DFT results

Si0.5Ge0.5(100)-2×1 passivated with one chlorine atom per dimer atom, one impact of a neutral 50 eV Kr atom, θi = 0°, b = 0.53 Å from Cl at +2.0 Å and 1.22 Å from Ge at 0 Å relative to the top, T_slab = 0 K, at max force on the projectile; RPBE on r2SCAN geometries (remark: not checked against measurements; one trajectory, not a mean); E_pot − E_pot(slab at rest, projectile at ∞) 17.22 eV
4H-SiC (P63mc), O on C's site next to a vacancy of C, on the hexagonal site of C and the quasi-cubic site of C, net spin 0 μB at charge 0 and 1 μB at charge -1, in a metastable form at charge 0; HSE06 hybrid DFT (remark: such barriers missed their lab check, and real ones can be far lower); classical barrier to electron trapping by the defect in charge state 0, from configuration-coordinate curves 0.02 eV; Marcus barrier height for electron trapping at the defect with charge 0 0.02 eV